First-principles data

## amorphous SiO₂ surface with OH at an areal density of 4.1 nm⁻², surface O atom (bonded to Si, and to C of the adsorbate; 2.1 Å below the adsorbate-free surface's top heavy atom) beside reacted butanal (inserted into a surface Si-O bond), θ = 0.69 nm⁻²
r2SCAN+rVV10 results
remark: one small patch, and a learned potential made the glass; the surface is metastable, as it has a lower form; other products may be lower
O–Si bond length: 1.63 Å
O–C bond length to the adsorbate: 1.41 Å